DFT results

One impact of a neutral 25 eV C atom on p(2×2) asymmetric-dimer model of clean Si(100) (impacting along the normal, in-plane distances 1.79 Å from the uppermost Si and 0.84 Å from an Si 1.4 Å below the top, at 0 K) was studied in r2SCAN molecular dynamics (remark: one trajectory, not a mean), where its final KE of the retained atoms (t = 294 fs) equals 7.70 eV, its net potential energy gained by the end of the 294 fs simulation equals 12.00 eV and its heat carried away to the surrounding material via damping during the entire 294 fs simulation equals 5.04 eV.